First-principles data

Y3ZrS6 (space group R-3) was studied in r2SCAN meta-GGA, where its formation energy equals -2.18 eV atom⁻¹.

FeIrTe4 (space group P21/c) was studied in r2SCAN meta-GGA, where its formation energy equals -0.18 eV atom⁻¹.

Ba2UBe2As4 (space group C2/m) was studied in r2SCAN meta-GGA, where its formation energy equals -0.99 eV atom⁻¹.

MgMn3Fe3P4 (space group P-6m2) was studied in r2SCAN meta-GGA, where its formation energy equals -0.51 eV atom⁻¹.

Within r2SCAN+rVV10, Ca2LaPaS6 (space group R3) is found to have a formation energy of -2.19 eV atom⁻¹.

Within r2SCAN+rVV10, Tl2CaGeBr6 (space group R3) is found to have a formation energy of -1.21 eV atom⁻¹.

Within r2SCAN+rVV10, Mg4NCl5 (space group C2/m) is found to have a formation energy of -1.88 eV atom⁻¹.

Within r2SCAN meta-GGA, CuBe2 (space group Fd-3m) is found to have a formation energy of -0.15 eV atom⁻¹.

A-type Dy2O3 was studied in r2SCAN meta-GGA, where its formation energy equals -3.87 eV atom⁻¹. As measured, Dy2O3 (C-type, Ia-3) has a formation enthalpy of -1863 kJ/mol (298.15 K).

Within r2SCAN meta-GGA, VNi9Sb2 (space group P4/mmm) is found to have a formation energy of -0.12 eV atom⁻¹.

Ba2BiPuO6 (space group C2/m) was studied in r2SCAN+U, where its formation energy equals -2.74 eV atom⁻¹.

Cs2Mg3F8 (space group C2/m) was studied in r2SCAN meta-GGA, where its formation energy equals -3.53 eV atom⁻¹.